Ge5Si (P2_1) by GFN1-xTB (tight binding) => lowest zone-center optical phonon frequency (negative if imaginary) 53.91 cm-1
Cd3HgSTe3 (Pm) by Stillinger-Weber (force field) => lowest zone-center optical phonon frequency (negative if imaginary) 47.17 cm-1
Zr2Se (P63/mmc), +0.5% biaxial strain in the (11-20) plane by PET-MAD-S 1.6 (machine-learned potential) => lowest zone-center optical phonon frequency (negative if imaginary) 66.45 cm-1
CuHg2InSe4 (I-4) by LDA => lowest zone-center optical phonon frequency (negative if imaginary) 30.67 cm-1
PdNiO2 (R-3m), ε_biax = -0.5% in the (0001) plane by r2SCAN => lowest zone-center optical phonon frequency (negative if imaginary) 146.5 cm-1
NiSe2 (P-3m1), ε_biax = +2.4% in the (0001) plane by HSE06+D3(BJ) => lowest zone-center optical phonon frequency (negative if imaginary) 122.8 cm-1
RuB (P-6m2), +2% biaxial strain in the (10-10) plane by r2SCAN => lowest zone-center optical phonon frequency (negative if imaginary) 491.6 cm-1
CuGa7 (Fm-3m) by PBEsol => lowest zone-center optical phonon frequency (negative if imaginary) -30.23 cm-1
V3Cu2 (I4/mmm), P = 4 GPa by PBEsol => lowest zone-center optical phonon frequency (negative if imaginary) 155.9 cm-1
Na2CsNbO4 (I-42m), -3% biaxial strain in the (001) plane by PBEsol => lowest zone-center optical phonon frequency (negative if imaginary) 87.95 cm-1, average electronic part of the relative permittivity 3.039, n_∞ (orientational average) 1.743, n_e − n_o 0.002
AgSbO2 (C2/c), using the NaSbO2 cell parameters by r2SCAN => lowest zone-center optical phonon frequency (negative if imaginary) 47.28 cm-1, average electronic part of the relative permittivity 5.884, n_∞ (orientational average) 2.426
PbRuF6 (R-3), using the PbMnF6 cell parameters by SevenNet-0 (machine-learned potential) => lowest zone-center optical phonon frequency (negative if imaginary) 74.68 cm-1
cubic GaAs, +3.6% [111] uniaxial strain by SG4 => lowest zone-center optical phonon frequency (negative if imaginary) 248.4 cm-1
MgAl2O4 spinel (Fd-3m), +2% uniaxial strain along [110], other dimensions held by PBEsol => lowest zone-center optical phonon frequency (negative if imaginary) 249.9 cm-1, average electronic part of the relative permittivity 3.136, n_∞ (orientational average) 1.771; vs experimental value: unstrained MgAl2O4 (Fd-3m): electronic permittivity 3 (from n squared), refractive index 1.72 (mean index)
Rb2BeO2 (Ibam) by HSE06 => lowest zone-center optical phonon frequency (negative if imaginary) 45.71 cm-1
Cr3Si (Pm-3n), ε_biax = -1% in the (111) plane by PET-OMAD-S (machine-learned potential) => lowest zone-center optical phonon frequency (negative if imaginary) 219.2 cm-1
Rb2I2BrCl (Cm), shear strain of +3.38% between the [001] and [010] directions by PBEsol => lowest zone-center optical phonon frequency (negative if imaginary) 21.80 cm-1, average electronic part of the relative permittivity 3.448, n_∞ (orientational average) 1.857
Ag5Cu4 (I4/mmm) by MACE-MPA-0 (machine-learned potential) => lowest zone-center optical phonon frequency (negative if imaginary) 75.00 cm-1
InAlS2 (C2/c) by MACE-MPA-0 (machine-learned potential) => lowest zone-center optical phonon frequency (negative if imaginary) 34.98 cm-1
InSn3C3N (Pm) by SevenNet-0 (machine-learned potential) => lowest zone-center optical phonon frequency (negative if imaginary) 85.06 cm-1
V5Ni (Cmmm) by PBEsol => lowest zone-center optical phonon frequency (negative if imaginary) 146.3 cm-1
RbKZnSn (P2_1/m), ε_biax = +3.6% in the (001) plane by LDA => lowest zone-center optical phonon frequency (negative if imaginary) 43.54 cm-1
CuAl2-type Zr2Ni, uniaxial strain ∥ [110]: +2.25%, transverse dimensions constant by PET-OMat-S (machine-learned potential) => lowest zone-center optical phonon frequency (negative if imaginary) 95.05 cm-1
NbAgCo4 (F-43m) by HSE06 (remark: doubtful: the run may have ended in a false, metastable or unconverged electronic or spin state) => lowest zone-center optical phonon frequency (negative if imaginary) -233.5 cm-1